{"compound": "monoclinic RuBiSe", "space_group": "P21/c", "method": "PET-OMAD-S (machine-learned potential)", "remark": "without LO-TO splitting", "highest phonon wavenumber at q = 0 (without LO–TO splitting) [1/cm]": 275}
{"compound": "tetragonal TiGeO4", "space_group": "I-4m2", "system": "+1% (001) biaxial strain", "method": "rigid-ion Morse (force field)", "average volume per atom [A^3/atom]": 10.9}